Crystal & Space group & System & Method & Remark & Energy of formation [eV] \\
\hline
RaSr3S4 & Cmmm & neutral Sr vacancy (site 1 of 2), 32-atom cell, from the pure elements & r²SCAN & - & 8.26 \\
triclinic ordered Cd$_{0.5}$Hg$_{0.5}$S$_{0.25}$Te$_{0.75}$ & P1, triclinic & neutral Te vacancy (V$_{Te}$) (site 3 of 3), 32-atom supercell, referenced to the pure elements & PBEsol & - & 1.56 \\
Sc3Pd12Sb & P4/mmm & neutral Pd vacancy (site 5 of 5), 32-atom cell, from the pure elements & GAM & doubtful: it includes the strain energy of another functional's geometry & 1.67 \\
tetragonal SrIrGe$_{3}$ & I4mm, tetragonal & neutral Ge vacancy (V$_{Ge}$) (5-fold site), 25-atom supercell, referenced to the pure elements & HSE06 & doubtful: it includes the strain energy of another functional's geometry & 1.88 \\